According to r²SCAN, a Cu₂Pd(001) slab [I4/mmm] (8.9 Å film) has a vacuum work function of 4.41 eV.
At the LDA level, Ca6Pt2Au [P-31m] shows a density of states within about 0.4 eV of the Fermi energy of 0.528 states/eV per atom.
At the HSE06 level, a film, in (100) orientation, of Ta₂ZrHfSi₂ (about 8 Å thick) shows a density of states within about 0.2 eV of the Fermi energy of 0.656 states/eV per atom.
According to r²SCAN-L, Au₆PdMg [Fmmm] has a calculated VBM–CBM gap of 0.00 eV.
According to LDA, tellurium-site arsenic (site 1 of 2) in Sn₂S₃Te [P1] (1 in 4) (remark: doubtful: it includes the strain energy of another functional's geometry) has a ΔE_sub of 0.66 eV.
According to r²SCAN, ZnCoZr [P31m] has a density of states within about 0.4 eV of the Fermi energy of 0.832 states/eV per atom.
At the r²SCAN+rVV10 level, the neutral lanthanum vacancy (site 3 of 3) in Y₃La₅Sb₈ [R-3m] (32-atom cell, from the pure elements) (remark: doubtful: it includes the strain energy of another functional's geometry) shows an E_f of 6.23 eV.
According to PBEsol, an AlAu(110) slab [P4/nmm] (10.0 Å film) has a density of states within about 0.2 eV of the Fermi energy of 0.241 states/eV per atom.
At the PBEsol level, the (010) surface of DyNbO4 [C2/c] (10.9 Å film) shows an average nearest-neighbor distance ⟨dNN⟩ of 1.927 Å, a film thickness (nucleus to nucleus) of 10.09 Å and a shortest interatomic distance of 1.832 Å.
According to MVS, the (010) surface of InAlN2 [Pna21] (16.6 Å film) has an electron affinity χ of 3.64 eV.
At the HSE06 level, a Ga₅NPAs₃(010) slab [Cm] (5.7 Å film) shows a calculated VBM–CBM gap of 1.34 eV.
At the HSE06 level, SnPt₂LaP [P4/nmm] shows a density of states within about 0.2 eV of the Fermi energy of 0.436 states/eV per atom.